DFT results

[r²SCAN shifted to the HSE06 gap] Cs4SrCd3F12 (space group Im-3m, No. 229): direct-transition absorption onset at α = 10 × 10⁴ cm⁻¹ = 7.61 eV, direct-transition absorption coefficient α(589 nm) = 0.00 per μm, ideal solar conversion efficiency of a 0.5 micron thick PV cell without phonon-assisted absorption = 0.0 %
[r²SCAN+rVV10] HgTcO4Cl (space group C2/m, No. 12): energy above hull (E_hull) = 4 meV atom⁻¹, cohesion energy = 4.04 eV per atom, crystallographic density Dx = 5.03 g/cm3, heat of formation with spin-orbit effects included = -1.168 eV per atom
[r²SCAN+rVV10] RbPbPmCl6 (space group P-31c, No. 163): NN Pm–Cl separation = 2.72 angstrom, NN Pb–Cl separation = 2.89 angstrom, NN Rb–Cl separation = 3.25 angstrom
[r²SCAN+rVV10 shifted to the HSE06 gap] C12H14MgN4O10 (space group P-1, No. 2): direct-transition absorption onset at α = 1 × 10⁴ cm⁻¹ = 4.91 eV, calculated absorption onset energy minus bandgap = 0.21 eV, direct-transition absorption onset at α = 10 × 10⁴ cm⁻¹ = 4.98 eV, direct-transition absorption coefficient α(589 nm) = 0.00 per μm, ideal solar conversion efficiency of a 0.5 micron thick PV cell without phonon-assisted absorption = 0.0 %
[r2SCAN] PdIn (space group C2/m, No. 12): ε″ (interband, 3 eV) = 8.7, ε″ (interband, 5 eV) = 6.6
[r²SCAN+rVV10] HgCd2SeS2 (space group Cmc2_1, No. 36): S 3p electron count per atom (filled states) = 5.2, occupied S 3p band center relative to the valence band maximum = -2.35 eV
[r2SCAN] Ca4NiSn8 (space group Pmm2, No. 25): calculated Eg (with SOC) = 0.00 eV
[r²SCAN+rVV10] C10H4Cl6N2 (space group C2/c): conduction-band effective mass = 10.00 m0
[r2SCAN] ordered Sr0.5Ca0.5Mg2 (space group F-43m, No. 216): mean Bader basin volume V_Bader of Sr = 24.1 Å3, mean Bader basin volume V_Bader of Ca = 18.9 Å3, mean Bader basin volume V_Bader of Mg = 34.1 Å3
[r2SCAN] Nb2VAuN (space group P4/mmm, No. 123): unscreened free-carrier plasma energy ħω_p = 3.47 eV, lowest of the three principal unscreened plasma energies = 2.48 eV, lowest-energy plasmon = 13.57 eV, solar absorptivity of the opaque material = 44 %, luminous transmittance of a 10 nm thick film = 18 %, hyperbolic bandwidth = 0.00 eV
[GW (G0W0 from r²SCAN)] lanthanum oxysulfate (space group C2/c, No. 15): Z_VBM = 0.77, QP weight at the CBM = 0.80
[r2SCAN] Nb2AuC (space group R3m): ρλ along the worst axis = 11.9 ×10⁻¹⁶ Ω m²
[r2SCAN] Sc3Pd2In3 (space group P-62m): hyperbolic bandwidth = 0.00 eV, average interband ε₂ between 800 and 2500 nm = 38
[r²SCAN+SOC] Ba3As2P (space group P-62m, No. 189): spin splitting of the valence band = 0.00 meV, spin splitting ΔCB = 0.00 meV
[r²SCAN+U] FeNbO4 (space group Pna21): conduction-band effective mass = 6.10 m0
[r²SCAN+rVV10] Tm2Te5O13 (space group P-1, No. 2): me* at 14° from [01−1] = 0.86 m0, me* at 16° from [110] = 1.4 m0, me* at 26° from [1−10] = 1.9 m0